DFT results

Formula  Symmetry  System  Method  Remark  Result
VMoAs4  Cm  (010) surface plane, 9.8 Å thin film  PBEsol  -  density of states within about 0.2 eV of the Fermi energy 0.493 states/eV per atom
Sc5RhGa4  P4/mmm  (110) surface plane, 9.3 Å thin film  LDA  -  density of states within about 0.2 eV of the Fermi energy 0.770 states/eV per atom
In4Bi  C2/m  (001) surface plane, 5.5 Å thin film  HSE12s  doubtful  density of states within about 0.2 eV of the Fermi energy 0.370 states/eV per atom
TaNb6  I4/mmm  (100) surface plane, 6.5 Å thin film  HSE06  doubtful: the cells may differ in a second way, such as a distortion that only some of them made, so their differences needn't come from the stated change  density of states within about 0.2 eV of the Fermi energy 0.908 states/eV per atom
Ti4Al3  P6_3/m  (0001) surface plane, 11.2 Å thin film  PBEsol  -  density of states within about 0.2 eV of the Fermi energy 1.017 states/eV per atom
Ag8Zn2Ga  -  slab model of the (001) surface, ca. 12 Å thick, in the ordered crystal's own setting, outermost Ag sites occupied by Mg  HSE06  -  density of states within about 0.2 eV of the Fermi energy 0.240 states/eV per atom
Ni6Ge2Si  P-62m  (10-10) surface plane, 16.7 Å thin film  LDA  -  density of states within about 0.2 eV of the Fermi energy 0.472 states/eV per atom
CaMg2Ir  Cmcm  (100) surface plane, 10.6 Å thin film  r2SCAN  doubtful  density of states within about 0.2 eV of the Fermi energy 0.480 states/eV per atom
Sr4RhAg2  C2/m  (110) surface, 13.2 Å film  SOGGA  -  density of states within about 0.2 eV of the Fermi energy 0.690 states/eV per atom
SrPdP  I41md  (100) surface, 8.4 Å film  LDA  -  density of states within about 0.2 eV of the Fermi energy 0.625 states/eV per atom
FeCo4Ni3  R3m  -  GAM  -  density of states within about 0.2 eV of the Fermi energy 1.061 states/eV per atom; spin polarization P close to the Fermi level -74.87 %; largest local magnetic moment (spin contribution) 2.719 μ_B
La6GaSb2  P-62m  -  r2SCAN  -  density of states within about 0.2 eV of the Fermi energy 1.171 states/eV per atom
LaRu2GeSi  I4mm  (100) surface plane, 6.3 Å thin film  HSE06  -  density of states within about 0.2 eV of the Fermi energy 0.495 states/eV per atom
Sc2IrO6  P4_2/mnm  (001) surface plane, 18.7 Å thin film  PBEsol  -  density of states within about 0.2 eV of the Fermi energy 0.717 states/eV per atom
ordered Zr0.5Ti0.5As  R3m  -  PBEsol  -  density of states within about 0.2 eV of the Fermi energy 0.284 states/eV per atom; average band velocity magnitude at EF 2.817 10⁵ m/s
TbTlSe2  R-3m  -  r2SCAN  -  density of states within about 0.2 eV of the Fermi energy 1.223 states/eV per atom; average band velocity magnitude at EF 0.502 10⁵ m/s; spin polarization P close to the Fermi level -98.91 %; largest local magnetic moment (spin contribution) 5.798 μ_B
Sc5Pd4Al  -  slab model of the (101) surface, t_film ≈ 10 Å, surface ∥ parent {510}_cubic  PBEsol  -  density of states within about 0.2 eV of the Fermi energy 0.810 states/eV per atom
Ba2Pt2In  C2/c  -  BEEF-vdW  -  density of states within about 0.2 eV of the Fermi energy 0.446 states/eV per atom
UNCl (uranium nitride chloride)  P4/nmm  -  MS1  doubtful  density of states within about 0.2 eV of the Fermi energy 0.890 states/eV per atom; spin polarization P close to the Fermi level 100 %
Na2Fe2OSe2  I4/mmm  (100) surface plane, 6.0 Å thin film  r2SCAN  -  density of states within about 0.2 eV of the Fermi energy 0.162 states/eV per atom; spin polarization P close to the Fermi level -87.33 %; largest local magnetic moment (spin contribution) 3.594 μ_B
Ta6Mo5Co  Immm  (001) surface, 6.7 Å film  HSE06  -  density of states within about 0.2 eV of the Fermi energy 0.694 states/eV per atom; spin polarization P close to the Fermi level -7.00 %; largest local magnetic moment (spin contribution) 1.902 μ_B
Rh2AgGa2  P4/mbm  (100) surface, 10.6 Å film  HSE06  -  density of states within about 0.2 eV of the Fermi energy 0.332 states/eV per atom
Sc2AgGa  P4/mmm  (110) surface plane, 11.7 Å thin film  LDA  -  density of states within about 0.2 eV of the Fermi energy 0.966 states/eV per atom
CaRhSn2  -  slab model of the (001) surface, with a thickness of about 15 Å  rVV10  doubtful  density of states within about 0.2 eV of the Fermi energy 0.454 states/eV per atom
MgSc4Al5  P4/mmm  (110) surface, 4.5 Å film  LDA  -  density of states within about 0.2 eV of the Fermi energy 1.049 states/eV per atom
Nb2VC2  C2/m  (001) surface plane, 16.5 Å thin film  r2SCAN  -  density of states within about 0.2 eV of the Fermi energy 0.535 states/eV per atom
Ca2MgCu4  I4/mcm  (101) surface, 12.0 Å film  HSE06  -  density of states within about 0.2 eV of the Fermi energy 0.391 states/eV per atom
Ca3In3Sn2  Cmcm  (001) surface, 16.3 Å film  HSE06  -  density of states within about 0.2 eV of the Fermi energy 0.382 states/eV per atom
Hf2CuGa  Fm-3m  (110) surface plane, 9.2 Å thin film  r2SCAN  -  density of states within about 0.2 eV of the Fermi energy 0.816 states/eV per atom
NbMo5  C2/m  (010) surface plane, 6.7 Å thin film  r2SCAN  doubtful  density of states within about 0.2 eV of the Fermi energy 0.897 states/eV per atom
V4Mo5  I4/mmm  -  PBEsol  -  density of states within about 0.2 eV of the Fermi energy 0.637 states/eV per atom
MgSc2Au4In  -  slab model of the (11-20) surface, parent-cubic {110} orientation, thickness of about 12 Å, with replacement of the outermost indium by aluminum  PBEsol  -  density of states within about 0.2 eV of the Fermi energy 0.531 states/eV per atom